{"formula": "Sn₂BiSbSe₆", "sg": "R3", "xc": "HSE06+D3(BJ)", "remark": "doubtful: it includes the strain energy of another functional's geometry", "mixing enthalpy with respect to R-3 SnBiSe₃ and R-3 SnSbSe₃ [meV/atom]": 1.578}